Calculations on rubidium cadmium chloride in P63/mmc, hexagonal (+1.5% biaxial strain parallel to (10-10)) with r2SCAN meta-GGA yield a calculated min. direct gap of 4.173 eV.

Calculations on Ag2GeS2Te in Cmc21, orthorhombic (under +4.5% shear between [010] and [001]) with r2SCAN meta-GGA yield a calculated min. direct gap of 0.784 eV.